Calculated properties

[binary-encounter-Bethe (BEB) theory on G0W0 levels//ωB97X-D3(BJ)] gaseous tBu, name: tert-butyl radical (remark: not checked against measurements): total electron-impact ionization cross section at 8 eV = 0.0827 Å², total electron-impact ionization cross section at 10 eV = 0.347 Å², total electron-impact ionization cross section at 12 eV = 0.577 Å², total electron-impact ionization cross section at 15 eV = 1.56 Å², total electron-impact ionization cross section at 20 eV = 4.32 Å², total electron-impact ionization cross section at 30 eV = 8.31 Å²
[binary-encounter-Bethe (BEB) theory on G0W0 levels//ωB97X-D3(BJ)] gaseous Nb(OEt)3, name: triethoxoniobium (remark: not checked against measurements): total electron-impact ionization cross section at 8 eV = 1.23 Å², total electron-impact ionization cross section at 10 eV = 2.07 Å², total electron-impact ionization cross section at 12 eV = 3.29 Å², total electron-impact ionization cross section at 15 eV = 6.10 Å², total electron-impact ionization cross section at 20 eV = 12.2 Å², total electron-impact ionization cross section at 30 eV = 21.0 Å²
[binary-encounter-Bethe (BEB) theory on G0W0 levels//ωB97X-D3(BJ)] gaseous Cr(acac), name: (acetylacetonato)chromium (remark: not checked against measurements): total electron-impact ionization cross section at 8 eV = 0.265 Å², total electron-impact ionization cross section at 10 eV = 1.03 Å², total electron-impact ionization cross section at 12 eV = 2.07 Å², total electron-impact ionization cross section at 15 eV = 4.08 Å², total electron-impact ionization cross section at 20 eV = 8.39 Å², total electron-impact ionization cross section at 30 eV = 14.6 Å²
[binary-encounter-Bethe (BEB) theory on G0W0 levels//ωB97X-D3(BJ)] gaseous GeH2(NHMe2), name: (dimethylamine)dihydridogermanium (remark: not checked against measurements): total electron-impact ionization cross section at 8 eV = 0.0987 Å², total electron-impact ionization cross section at 10 eV = 0.913 Å², total electron-impact ionization cross section at 12 eV = 2.00 Å², total electron-impact ionization cross section at 15 eV = 3.64 Å², total electron-impact ionization cross section at 20 eV = 6.73 Å², total electron-impact ionization cross section at 30 eV = 10.8 Å²
[binary-encounter-Bethe (BEB) theory on Hartree-Fock orbitals with an ωB97M-V threshold] gaseous Pt(CO)2(py), name: dicarbonyl(pyridine)platinum (remark: not checked against measurements): total electron-impact ionization cross section at 8 eV = 0.0476 Å², total electron-impact ionization cross section at 10 eV = 0.733 Å², total electron-impact ionization cross section at 12 eV = 1.99 Å², total electron-impact ionization cross section at 15 eV = 4.21 Å², total electron-impact ionization cross section at 20 eV = 8.35 Å², total electron-impact ionization cross section at 30 eV = 15.4 Å²
[binary-encounter-Bethe (BEB) theory on G0W0 levels//ωB97X-D3(BJ)] gaseous Zr(NEtMe)4, name: tetrakis(ethylmethylamido)zirconium (TEMAZ) (remark: not checked against measurements): total electron-impact ionization cross section at 8 eV = 0.177 Å², total electron-impact ionization cross section at 10 eV = 1.74 Å², total electron-impact ionization cross section at 12 eV = 3.80 Å², total electron-impact ionization cross section at 15 eV = 9.21 Å², total electron-impact ionization cross section at 20 eV = 21.0 Å², total electron-impact ionization cross section at 30 eV = 37.5 Å²
[binary-encounter-Bethe (BEB) theory on G0W0 levels//ωB97X-D3(BJ)] gaseous Ni(MeCp)2, name: bis(methylcyclopentadienyl)nickel (remark: not checked against measurements): total electron-impact ionization cross section at 8 eV = 0.237 Å², total electron-impact ionization cross section at 10 eV = 1.29 Å², total electron-impact ionization cross section at 12 eV = 2.77 Å², total electron-impact ionization cross section at 15 eV = 6.23 Å², total electron-impact ionization cross section at 20 eV = 13.2 Å², total electron-impact ionization cross section at 30 eV = 23.4 Å²
[binary-encounter-Bethe (BEB) theory on G0W0 levels//ωB97X-D3(BJ)] gaseous Re(OH)3, name: trihydroxorhenium (remark: not checked against measurements): total electron-impact ionization cross section at 8 eV = 0.100 Å², total electron-impact ionization cross section at 10 eV = 0.744 Å², total electron-impact ionization cross section at 12 eV = 1.43 Å², total electron-impact ionization cross section at 15 eV = 2.79 Å², total electron-impact ionization cross section at 20 eV = 5.28 Å², total electron-impact ionization cross section at 30 eV = 8.73 Å²
[binary-encounter-Bethe (BEB) theory on G0W0 levels//ωB97X-D3(BJ)] gaseous Al(NEtMe)2, name: bis(ethylmethylamido)aluminium (remark: not checked against measurements): total electron-impact ionization cross section at 8 eV = 0.0839 Å², total electron-impact ionization cross section at 10 eV = 0.991 Å², total electron-impact ionization cross section at 12 eV = 2.04 Å², total electron-impact ionization cross section at 15 eV = 4.75 Å², total electron-impact ionization cross section at 20 eV = 10.7 Å², total electron-impact ionization cross section at 30 eV = 19.1 Å²
[binary-encounter-Bethe (BEB) theory on Hartree-Fock orbitals with an ωB97M-V threshold] gaseous Fe(cod), name: (1,5-cyclooctadiene)iron (remark: not checked against measurements; spin-contaminated): total electron-impact ionization cross section at 8 eV = 0.484 Å², total electron-impact ionization cross section at 10 eV = 1.40 Å², total electron-impact ionization cross section at 12 eV = 2.45 Å², total electron-impact ionization cross section at 15 eV = 4.85 Å², total electron-impact ionization cross section at 20 eV = 9.53 Å², total electron-impact ionization cross section at 30 eV = 16.4 Å²
[binary-encounter-Bethe (BEB) theory on G0W0 levels//ωB97X-D3(BJ)] gaseous IrCp(cod), name: (1,5-cyclooctadiene)(cyclopentadienyl)iridium (remark: not checked against measurements): total electron-impact ionization cross section at 8 eV = 0.280 Å², total electron-impact ionization cross section at 10 eV = 1.94 Å², total electron-impact ionization cross section at 12 eV = 4.56 Å², total electron-impact ionization cross section at 15 eV = 9.79 Å², total electron-impact ionization cross section at 20 eV = 19.1 Å², total electron-impact ionization cross section at 30 eV = 32.0 Å²
[binary-encounter-Bethe (BEB) theory on G0W0 levels//ωB97X-D3(BJ)] gaseous GaMe(PH3), name: methyl(phosphine)gallium (remark: not checked against measurements): total electron-impact ionization cross section at 8 eV = 0.185 Å², total electron-impact ionization cross section at 10 eV = 0.809 Å², total electron-impact ionization cross section at 12 eV = 1.60 Å², total electron-impact ionization cross section at 15 eV = 3.20 Å², total electron-impact ionization cross section at 20 eV = 6.18 Å², total electron-impact ionization cross section at 30 eV = 9.88 Å²